amorphous InGaZnO4 (cooled at 3 K/ps), O atom (bonded to 1 In, 1 Ga and 1 Zn at 1.82 to 2.12 Å), defect-free, quenched sample 5 by HSE06 on r2SCAN geometries (remark: such values missed their lab check; a learned potential made the glass) → quadrupole coupling C_Q of ¹⁷O 3.98 MHz